Crystal	Method	Energy relative to the initial configuration [eV]
In2O3: In2O3 with 2 Ga, 1 O and 1 Si added, and 3 In removed, in charge state −1, structure c740c6	PBEsol	-0.39